{"compound": "In2 Rh1", "space_group": "I4/mcm", "method": "PBEsol", "volume [Å³/atom]": 19.5}
{"compound": "Nb2In5", "system": "(100) film, about 10 Å thick, with Ga for the outermost In", "method": "PBEsol", "mean distance to the nearest neighbour [Å]": 2.820, "height between the outermost atoms [Å]": 8.626, "distance from a replaced site to the nearest atom of the rest of the film [Å]": 2.671}
{"compound": "I2 O1 Ta1", "space_group": "C2/m", "system": "two-dimensional crystal, 2 ML", "method": "r²SCAN+D3(BJ)", "theoretical smallest direct gap [eV]": 1.302}
{"compound": "Ir8Pt", "space_group": "I4/mmm", "method": "WC", "density of states within about 0.2 eV of the Fermi level [states/eV per atom]": 1.027}
{"compound": "Ga1 La3 Si1", "space_group": "P2_1/m", "method": "PBEsol", "shortest distance between two atoms [Å]": 2.552}
{"compound": "Ca2 Ir1 Ni1 O6", "space_group": "C2/m", "method": "r2SCAN", "largest spin moment on one atom [μB]": 1.772}
{"compound": "Al1 Cd3 Pt4", "space_group": "Fmmm", "method": "PBEsol", "volume [Å³/atom]": 16.1}
{"compound": "(101) Ruddlesden-Popper Sr3Fe2O6 surface", "system": "d_slab = 3.7 Å", "method": "PBEsol", "remark": "not the ground state", "surface energy [J/m2]": 0.83}
{"compound": "ordered In0.25Al0.75As", "space_group": "P-4m2", "system": "neutral In_As center (site 2 of 5), periodic cell with 32 atoms", "method": "r2SCAN", "theoretical gap between filled and empty levels [eV]": 0.000}
{"compound": "Ge2 In2 O7", "space_group": "Fd-3m", "system": "W_Ge center, substituted fraction x = 1/8", "method": "DD-r²SCANH", "remark": "doubtful: the moment doesn't fit the electron count, so bands are partly filled on this k-mesh", "theoretical widest gap near the Fermi level [eV]": 2.227, "theoretical gap between filled and empty levels [eV]": 0.000, "net spin moment of the cell [μB]": 1.5, "largest spin moment on one atom [μB]": 0.738, "experiment": "undoped Ge2 In2 O7 (C2/m): band gap 4.43 eV"}
{"compound": "Al16 Pt7 Ti6", "space_group": "Fm-3m", "system": "Nb_Ti center, substituted fraction x = 1/6", "method": "r2SCAN", "lattice constant a [Å]": 12.15, "mean distance from the doped site to its 16 nearest neighbours [Å]": 3.045, "change in volume per atom [%]": -0.112}
{"compound": "BaLa2S4", "space_group": "Cmcm", "system": "neutral S vacancy (next to 3 La), 28-atom cell", "method": "HISS", "remark": "doubtful: the moment doesn't fit the electron count, so bands are partly filled on this k-mesh", "theoretical widest gap near the Fermi level [eV]": 2.191, "theoretical gap between filled and empty levels [eV]": 0.000, "net spin moment of the cell [μB]": 1, "largest spin moment on one atom [μB]": 0.049}
{"compound": "(100) Ba1 C2 Mn2 surface", "space_group": "I4/mmm", "system": "d_slab = 8.9 Å", "method": "r2SCAN", "remark": "doubtful", "work function [eV]": 3.24}
{"compound": "WZ GaAs", "system": "Ta_Ga center, substituted fraction x = 1/24", "method": "PBEsol", "remark": "doubtful: the moment doesn't fit the electron count, so bands are partly filled on this k-mesh", "theoretical widest gap near the Fermi level [eV]": 0.537, "theoretical gap between filled and empty levels [eV]": 0.000, "experiment": "undoped GaAs (zincblende, F-43m): band gap 1.4 eV"}
{"compound": "Ir3 Ti4", "system": "(10-10) thin film, thickness of about 13 Å, with substitution of the outermost Ti by Zr", "method": "HISS", "work function [eV]": 3.35}
{"compound": "(100) C4 Hf1 Nb2 V1 surface", "space_group": "I4/mmm", "system": "d_slab = 8.9 Å", "method": "r²SCAN+SOC", "density of states within about 0.2 eV of the Fermi level [states/eV per atom]": 0.302}